| crystal | space group | case | method | total net spin on magnesium atoms [electrons] | total net spin on nickel atoms [electrons] | total net spin on oxygen atoms [electrons] |
|---|---|---|---|---|---|---|
| cubic MgO | Fm-3m | Ni-for-Mg substitution, charge -1, spin 1/2, about D2h symmetry | r2SCAN on HSE06 geometries | 0.00 | 0.93 | 0.07 |